At the RPBE//r2SCAN+rVV10 level, the etch step (*N)GeF3 + HF(g) → *NH + GeF4(g) (HF breaking the last Ge-N back bond; once the site has reacted with 2 HF; Ge in place of the reacting Si atom; the site also has a dative bond to *NH; the site also has a dative bond to *NH2) on β-Si3N4(0001) with surface group densities of 6.0 nm⁻² for NH2 and 6.0 nm⁻² for NH (1.50 nm² surface cell) (remark: not checked against measurements; the reference surface relaxed to a lower form) shows a ΔE_ads prior to reaction (< 0 when bound) of -0.33 eV.
According to rev-vdW-DF2//r2SCAN+rVV10, the reaction AlCl3(g) → AlCl2* + Cl* (dissociative adsorption; AlCl2 goes to the Al adatom and Cl to the Al rest atom) at an adatom and the nearest rest atom (bare Al and bare Al) on clean AlN(0001)-(2×2) with Al adatoms (1.00 nm² surface cell) (remark: not checked against measurements) has an adsorption energy of the reactant before it reacts (negative values mean binding) of -3.09 eV.
According to RPBE//r2SCAN+rVV10, the reaction O-H* + WF6 → O-WF5* + HF (first ligand exchange) on hydroxylated cubic bixbyite Y2O3(111) with 3.1 bridging OH groups per nm² (1.94 nm² surface cell) (remark: not checked against measurements; a more strongly bound state lies off this path) has an adsorption energy of the reactant before it reacts (negative values mean binding) of -1.44 eV.
At the rev-vdW-DF2//r2SCAN+rVV10 level, the reaction O-GaEt2* + N2O → O-GaEt(OEt)* + N2 (oxidant's insertion; following O-H* + GaEt3 → O-GaEt2* + C2H6; the grafted Ga is bonded to one O and one OH of the surface) on α-cristobalite SiO2(101) at a hydroxyl coverage of 4.9 nm⁻² (one OH per silanol Si) (1.63 nm² supercell) (remark: not checked against measurements) shows a ΔE_ads of the pre-reaction complex (negative when bound) of -0.20 eV, an overall reaction energy ΔE (isolated reactants → isolated products) of -2.97 eV, a pre-desorption reaction energy E_rxn (vs. separated reactants) of -3.09 eV and a desorption energy of the gaseous byproduct of 0.13 eV.
At the rev-vdW-DF2//r2SCAN+rVV10 level, the etch step *GeBr2 + HBr(g) → *GeBr2-Br + H (on 1 O) (HBr splitting its H-Br bond; once the site has reacted with 2 HBr) on bare rutile GeO2(110) (1.07 nm² cell) (remark: not checked against measurements; sensitive to the slab's thickness) shows a ΔE_ads prior to reaction (< 0 when bound) of -0.49 eV.
According to RPBE//r2SCAN+rVV10, the etch step CF4(g) → CF3 (on 1 Rh) + F (on 3 Rh) (CF4 breaking its C-F bond) on pristine Rh(111) surface (0.99 nm² surface cell) (remark: not checked against measurements; its electronic state is in doubt; r2SCAN+rVV10's magnetism here may be an artefact) has a ΔE_ads before reaction (negative if bound) of 0.21 eV and an energy of the product relative to the separated reactants of 0.57 eV.
At the RPBE//r2SCAN+rVV10 level, the reaction H2O → OH* + H* (dissociative adsorption) on bare Cu(100) surface (1.01 nm² surface cell) (remark: not checked against measurements) shows an adsorption energy of the reactant before it reacts (negative values mean binding) of 0.00 eV, an E(product) − E(separated reactants) of 0.23 eV and an E(product, best site found) − E(separated reactants) of 0.23 eV.
According to rev-vdW-DF2//r2SCAN+rVV10, the reaction W(CO)6 → W(CO)5* + CO* (dissociative adsorption) on bare Re(0001) surface (1.05 nm² surface cell) (remark: not checked against measurements) has an adsorption energy of the reactant before it reacts (negative values mean binding) of -2.99 eV, an E(product) − E(separated reactants) of -2.93 eV and an E(product, best site found) − E(separated reactants) of -3.71 eV.